Calculated properties

With HSE06 (partly with r²SCAN force constants) + T-matrix and Boltzmann transport, we obtain for a Ba atom occupying a Si lattice site (BaSi) in β-silicon carbide (defect charge +2, spin moment 4 μB, concentration 1·10²⁰ cm⁻³, neglecting scattering by free electrons and holes) (remark: the same calculation in r2SCAN missed its lab check on dopants that give free carriers; leaves out scattering by the defect's spin or reorientation) an average phonon-defect scattering rate at 2 THz due to the mass difference only of 1.4 ns⁻¹, an average phonon-defect scattering rate at 3 THz due to the mass difference only of 12 ns⁻¹, an average phonon-defect scattering rate at 4 THz due to the mass difference only of 110 ns⁻¹, an average phonon-defect scattering rate at 6 THz due to the mass difference only of 240 ns⁻¹, an average phonon-defect scattering rate at 8 THz due to the mass difference only of 75 ns⁻¹ and an average phonon-defect scattering rate at 12 THz due to the mass difference only of 61 ns⁻¹.